{"formula": "Hf₂N₂Se", "sg": "P6₃/mmc", "case": "biaxial ε∥ = -1.6%, (0001) plane", "xc": "HSE06", "theoretical band gap [eV]": 1.44}